Simulation summary

third transition state in the aqueous cleavage of the Si-Si bond of Si(SiH3)(OH)2-SiH3 (a cluster model of silicon) by water, 6 further explicit waters, in pure water, associative path; at this point: H transfer by ωB97M-V/SMD//B3LYP-D4 -> IAO-derived charge of the silicon center 1.50 e, IAO partial charge of the leaving silicon atom -0.13 e